RPBE run on near-interface N dangling bond with three Ga back bonds for SiO2 on polar-oriented GaN, 1.0 Å into the GaN from interface 2, the N face, (000-1), of GaN against SiO2, total charge 0, reaction: among the atoms of N-H + H′2, a step that breaks H-H and forms N-H and Si-H (remark: one path at one site in one model; not checked against measurements) finished: energy of the initial state with respect to a lone neutral passivated site and a free H2 molecule = 1.76 eV, final-state energy relative to the isolated neutral passivated site and gas-phase H2 = 1.99 eV
HISS run on O dangling bond (backed by one Ge) near the interface of GeO2 on Ge(001), 5.0 Å into the amorphous GeO2 from interface 2, total charge 0, reaction: O-H + H′2 → O-H′ + HH′ (remark: one path at one site in one model; not checked against measurements) finished: energy of the initial state with respect to a lone neutral passivated site and a free H2 molecule = -0.02 eV, transition-state energy relative to the isolated neutral passivated site and gas-phase H2 = 3.02 eV, final-state energy relative to the isolated neutral passivated site and gas-phase H2 = -0.02 eV
HISS run on near-interface N-Ga3 dangling bond for Al2O3 on GaN(0001), 1.1 Å into the GaN from interface 2, the N face, (000-1), of GaN against Al2O3, total charge 0, reaction: N-H + H′2 → N-H′ + HH′ (remark: one path at one site in one model; not checked against measurements) finished: energy of the initial state with respect to a lone neutral passivated site and a free H2 molecule = 0.90 eV, transition-state energy relative to the isolated neutral passivated site and gas-phase H2 = 2.92 eV, final-state energy relative to the isolated neutral passivated site and gas-phase H2 = 0.90 eV
HISS run on near-interface N-Si2 dangling bond in the Si3N4/Si(001) system, 3.3 Å into the amorphous Si3N4 from interface 1, total charge 0, reaction: N-H + H′2 → N-H′ + HH′ (remark: one path at one site in one model; not checked against measurements) finished: energy of the initial state with respect to a lone neutral passivated site and a free H2 molecule = 0.48 eV, transition-state energy relative to the isolated neutral passivated site and gas-phase H2 = 3.71 eV, final-state energy relative to the isolated neutral passivated site and gas-phase H2 = 0.23 eV